Computed values

Compound & Case & Theory & Bond distance of the new B-C bond in the product state [Å] & Bond distance of the new H-C bond in the product state [Å] \\
\hline
otherwise H-covered 4H-SiC(0001) with bilayer steps & reaction BH3(g) → BH2* + H* (dissociative adsorption) at two neighbouring atoms of a step's edge (bare C and bare C), 2.62 nm² cell & r2SCAN+rVV10 & 1.55 & 1.10 \\